Simulation summary

MnP-type FeAs [Pnma] was studied in DFT (r2SCAN), where its percentage lattice strain Δa/a at 1% volume dilatation equals 0.24, its percent change in lattice parameter b per 1% change in volume equals 0.44 and its percentage change in lattice constant c for a volume change of 1% equals 0.32.
KLaO2 [#166] was studied in DFT (r2SCAN), where its high-frequency dielectric constant equals 3.47, its lattice contribution to the permittivity ε_latt equals 14.4, its index of refraction (n) equals 1.86, its birefringence Δn equals 0.191, its below-gap reflectance equals 0.091 and its electronic polarizability αe equals 8.01 Å³ per formula unit.
chalcopyrite Ga2AsP [I-42d] was studied in DFT (r2SCAN), where its root-mean-square displacement of Ga along one axis at 0 K equals 0.042 Å, its root-mean-square displacement of As along one axis at 0 K equals 0.039 Å and its root-mean-square displacement of P along one axis at 0 K equals 0.047 Å.
Within DFT (r2SCAN), BeP2 [#92] (at 300 K) is found to have a median mean free path (MFP) of heat-conducting phonons of 370 nm, a κ-weighted median phonon speed of 4.6 km/s and a median phonon lifetime (heat-carrying modes) of 72 ps.
Electrons in BaRh2Ge2 [I4/mmm] was studied in HSE06 with spin–orbit coupling, where its largest ratio of power factor to scattering time at 300 K equals 0.0034 ×10¹⁰ W/(m K² s), its largest ratio of power factor to scattering time at 600 K equals 0.064 ×10¹⁰ W/(m K² s) and its largest ratio of power factor to scattering time at 900 K equals 0.36 ×10¹⁰ W/(m K² s).
BaInIO6 [#149] (at 600 K) was studied in DFT (r2SCAN), where its third- to second-order force ratio F3/F2 in percent at classical thermal displacements equals 19, its Γ_4ph as a percentage of Γ_total for heat-carrying phonons equals 15 and its off-diagonal contribution to lattice thermal conductivity in percent equals 11.
RbNH2SO3 [#61] was studied in DFT (r2SCAN), where its root-mean-square displacement of Rb along one axis at 298 K equals 0.146 Å, its root-mean-square displacement of N along one axis at 298 K equals 0.144 Å, its root-mean-square displacement of H along one axis at 298 K equals 0.196 Å, its root-mean-square displacement of S along one axis at 298 K equals 0.122 Å and its root-mean-square displacement of O along one axis at 298 K equals 0.166 Å.
Within HSE06 with spin–orbit coupling, electron carriers in alpha-LiAlO2 is found to have a thermoelectric power at 300 K and a carrier density of 1e+18 cm⁻³ of -411 μV K⁻¹, a thermoelectric power at 300 K and a carrier density of 1e+19 cm⁻³ of -219 μV K⁻¹ and a thermoelectric power at 300 K and a carrier density of 1e+20 cm⁻³ of -72 μV K⁻¹.
Within DFT (r2SCAN), Cu2MgSiTeSe3 [#8] is found to have a strongest IR peak position of 395 cm⁻¹, an IR intensity of the most intense mode of 465 km/mol, a total infrared absorption intensity of 1754 km/mol and a highest polar longitudinal optical phonon frequency of 414 cm⁻¹.
Na4FeO3 [#9] (at 300 K) was studied in r2SCAN+U, where its κ_lat equals 1.9 W/m·K, its phonon thermal conductivity of the isotopically pure crystal equals 1.9 W/m·K, its κ_lat (grain size 100 nm) equals 1.6 W/m·K, its thermal diffusivity of the lattice equals 0.77 mm²/s, its volumetric heat capacity at constant volume equals 2.42 MJ/(m³ K) and its Cv-weighted anharmonic phonon linewidth as % of frequency equals 3.5.
ZnNiF4 [#2] was studied in r2SCAN+U, where its rms vibrational amplitude of Zn in the a direction at 298 K equals 0.091 Å, its b-axis RMS displacement of Zn at 298 K equals 0.096 Å, its root mean square atomic displacement (Zn, ∥ c, 298 K) equals 0.083 Å, its rms vibrational amplitude of Ni in the a direction at 298 K equals 0.084 Å, its b-axis RMS displacement of Ni at 298 K equals 0.094 Å and its root mean square atomic displacement (Ni, ∥ c, 298 K) equals 0.081 Å.
ZnAl2Te2Se2 [C2] was studied in DFT (r2SCAN), where its explicit (electron-phonon) part of the temperature derivative of the energy gap at 300 K equals -0.52 meV/K, its electron-phonon zero-point renormalization of the band gap (fixed lattice) equals -87 meV and its phonon-induced band gap shift at 300 K (fixed lattice, including zero-point motion) equals -199 meV.
Sc2Se3 [#166] was studied in r2SCAN+rVV10, where its heat capacity per unit mass at constant volume and 298 K equals 0.359 J g⁻¹ K⁻¹.
Ca6TeSe5 [#12] was studied in r2SCAN+rVV10, where its root-mean-square displacement of Ca along one axis at 0 K equals 0.052 Å, its root-mean-square displacement of Te along one axis at 0 K equals 0.038 Å and its root-mean-square displacement of Se along one axis at 0 K equals 0.043 Å.
CuGaTeS [#9] (at 300 K) was studied in DFT (r2SCAN), where its third- to second-order force ratio F3/F2 in percent at classical thermal displacements equals 20, its Γ_4ph as a percentage of Γ_total for heat-carrying phonons equals 12 and its off-diagonal contribution to lattice thermal conductivity in percent equals 1.
KScHBP2O9 [#2] was studied in DFT (r2SCAN), where its mean force-constant self-term for K equals 34 N/m, its mean force-constant self-term for Sc equals 277 N/m, its mean force-constant self-term for H equals 283 N/m, its mean force-constant self-term for B equals 511 N/m, its mean force-constant self-term for P equals 1040 N/m and its mean force-constant self-term for O equals 394 N/m.